DFT results

[transition-state theory on r2SCAN+rVV10] amorphous SiO2 surface bearing 4.1 OH groups per nm², dicobalt hexacarbonyl tert-butylacetylene adsorbed on a full inhibitor layer of (dimethylamino)trimethylsilane (bound by SiMe3(NMe2) + H* → SiC3H9* + C2H7N; 2.8 per nm²), at a gas pressure of 10 Pa, in a 1.45 nm² simulation cell (remark: not checked against measurements; one patch of a glass that a learned potential made; the slab has a lower form; with estimated vibrations): log10 of the equilibrium fractional coverage by the intact molecule at 250 °C, ignoring reactions = -9.8
[transition-state theory on rev-vdW-DF2//r2SCAN+rVV10] TiN(111), with a full layer of O in the places of the next N, and H on one O in three, Mo(C6H6)2 adsorbed, 0.93 nm² cell, gas at 10 Pa (remark: not checked against measurements; a structure isn't fully relaxed): log10 of the equilibrium fractional coverage by the intact molecule at 250 °C, ignoring reactions = -5.1
[transition-state theory on r2SCAN+rVV10] clean W(110) surface, NH3 adsorbed on a full inhibitor layer of butanethiol (bound by BuSH → C4H9S* + ½ H2; 6.1 per nm²), at a gas pressure of 10 Pa, in a 1.48 nm² simulation cell (remark: this method missed its lab check on layers' densities and losses; includes a rearrangement of the surface): log10 of the equilibrium fractional coverage by the intact molecule at 250 °C, ignoring reactions = -11.8
[transition-state theory on optB88-vdW//r2SCAN+rVV10] a-Si3N4 with an areal density of 4.3 per nm² for NH2 and 4.3 per nm² for NH, tricarbonyl(trimethylenemethane)ruthenium adsorbed on a full inhibitor layer of phenol (bound by phenol → C6H5O* + H*; 1.7 per nm²), less one molecule per cell,, at a gas pressure of 10 Pa, in a 1.16 nm² simulation cell (remark: not checked against measurements; one patch of a glass that a learned potential made; the slab has a lower form; with estimated vibrations): log10 of the equilibrium fractional coverage by the intact molecule at 250 °C, ignoring reactions = -5.5
[transition-state theory on rev-vdW-DF2//r2SCAN+rVV10] clean Ru(0001) surface, tricarbonyl(trimethylenemethane)ruthenium adsorbed on a full inhibitor layer of phenol (bound by phenol → C6H5O* + ½ H2; 2.5 per nm²), at a gas pressure of 10 Pa, in a 1.57 nm² simulation cell (remark: not checked against measurements; with estimated vibrations): log10 of the equilibrium fractional coverage by the intact molecule at 250 °C, ignoring reactions = -9.5
[transition-state theory on optB88-vdW//r2SCAN+rVV10] amorphous Si2N2O with 1.7 NH2, 3.4 OH and 3.4 NH per nm², tetrakis(dimethylamido)hafnium adsorbed on a full inhibitor layer of (dimethylamino)trimethylsilane (bound by SiMe3(NMe2) + H* → SiC3H9* + C2H7N; 2.5 per nm²), less one molecule per cell,, 1.18 nm² cell, gas at 10 Pa (remark: not checked against measurements; one patch of a glass that a learned potential made; the slab has a lower form; with estimated vibrations): log10 of the equilibrium fractional coverage by the intact molecule at 250 °C, ignoring reactions = -5.2
[transition-state theory on r2SCAN+rVV10] amorphous HfO2 with 6.7 OH per nm², tetrakis(dimethylamido)hafnium adsorbed on a full inhibitor layer of benzoic acid (bound by PhCOOH + OH* → C7H5O2* + H2O; 5.0 per nm²), 1.19 nm² cell, gas at 10 Pa (remark: not checked against measurements; one patch of a glass that a learned potential made; with estimated vibrations): log10 of the equilibrium fractional coverage by the intact molecule at 250 °C, ignoring reactions = -9.0
[transition-state theory on r2SCAN+rVV10] clean Cu(111) surface, dichlorodimethylsilane adsorbed, at a gas pressure of 10 Pa, in a 0.88 nm² simulation cell: log10 of the equilibrium fractional coverage by the intact molecule at 250 °C, ignoring reactions = -7.3
[transition-state theory on optB88-vdW//r2SCAN+rVV10] Cu2O(100) with 5.6 bridging OH per nm² (a model of copper's native oxide), carrying the product of O-H* + MoOF4 → O-MoOF3* + HF, H2 adsorbed, 1.43 nm² cell, gas at 10 Pa (remark: not checked against measurements; the precursor's own reaction is doubtful): log10 of the equilibrium fractional coverage by the intact molecule at 250 °C, ignoring reactions = -7.4
[transition-state theory on r2SCAN+rVV10] amorphous WO3 with 4.1 OH per nm² (a model of tungsten's native oxide), carrying the product of O-H* + Mo(NtBu)2(NMe2)2 → O-Mo(NtBu)2(NMe2)* + HNMe2, H2 adsorbed, at a gas pressure of 10 Pa, in a 1.46 nm² simulation cell (remark: not checked against measurements; one patch of a glass that a learned potential made; the precursor's own reaction is doubtful): log10 of the equilibrium fractional coverage by the intact molecule at 250 °C, ignoring reactions = -7.8
[transition-state theory on optB88-vdW//r2SCAN+rVV10] bare TiC(100), tetrakis(dimethylamido)hafnium adsorbed on a full inhibitor layer of butanethiol (bound by BuSH → C4H9S* + H*; 2.5 per nm²), 1.21 nm² cell, gas at 10 Pa (remark: not checked against measurements; with estimated vibrations): log10 of the equilibrium fractional coverage by the intact molecule at 250 °C, ignoring reactions = -4.6
[transition-state theory on rev-vdW-DF2//r2SCAN+rVV10] Si(100)-(2×1), with one NH2 and one H on each dimer, and every NH2 on the same side of the row, tricarbonyl(trimethylenemethane)ruthenium adsorbed, 1.18 nm² cell, gas at 10 Pa (remark: not checked against measurements): log10 of the equilibrium fractional coverage by the intact molecule at 250 °C, ignoring reactions = -9.4
[transition-state theory on rev-vdW-DF2//r2SCAN+rVV10] clean Co(0001) surface, MoCl5 adsorbed on a full inhibitor layer of butanethiol (bound by BuSH → C4H9S* + ½ H2; 6.1 per nm²), at a gas pressure of 10 Pa, in a 1.47 nm² simulation cell (remark: not checked against measurements; the adsorbed precursor is ionized, so this holds only at about one per cell; with estimated vibrations): log10 of the equilibrium fractional coverage by the intact molecule at 400 °C, ignoring reactions = -6.3
[transition-state theory on r2SCAN+rVV10] Ru(0001) surface covered by disordered RuO2 with 3.8 OH/nm² (Ru native-oxide model), H2 adsorbed on a full inhibitor layer of bis(dimethylamino)dimethylsilane (bound by SiMe2(NMe2)2 + H* → SiC4H12N* + C2H7N; 1.9 per nm²), at a gas pressure of 10 Pa, in a 1.57 nm² simulation cell (remark: this method missed its lab check on layers' densities and losses; one patch of a glass that a learned potential made; the reference surface relaxed to a lower form): log10 of the equilibrium fractional coverage by the intact molecule at 250 °C, ignoring reactions = -8.2
[transition-state theory on r2SCAN+rVV10] clean NiAl(110) surface, bis(ethylcyclopentadienyl)ruthenium adsorbed on a full inhibitor layer of aniline (bound by aniline → C6H6N* + ½ H2; 4.3 per nm²), at a gas pressure of 10 Pa, in a 0.92 nm² simulation cell (remark: not checked against measurements; with estimated vibrations): log10 of the equilibrium fractional coverage by the intact molecule at 250 °C, ignoring reactions = -7.9
[transition-state theory on r2SCAN+rVV10] bare cubic TaN(100), distorted, MoCl5 adsorbed on a full inhibitor layer of (dimethylamino)trimethylsilane (bound by SiMe3(NMe2) → SiC5H14N* + ½ H2; 1.9 per nm²), less one molecule per cell,, 1.54 nm² cell, gas at 10 Pa (remark: not checked against measurements; its electronic state is in doubt; the ideal slab's distortion is peculiar to this cell; with estimated vibrations): log10 of the equilibrium fractional coverage by the intact molecule at 400 °C, ignoring reactions = 0.0